Computed values

| Crystal | Space group | System | Functional | Result |
|---|---|---|---|---|
| Br1 I1 Ni1 | - | two-dimensional crystal | HSE | calculated band gap 2.35 eV |
| C1 Hf1 Zr1 | No. 31 | W dopant on a Hf site (W_{Hf}), 1-in-8 replacement | r²SCAN+D3(BJ) | substitution energy 0.90 eV |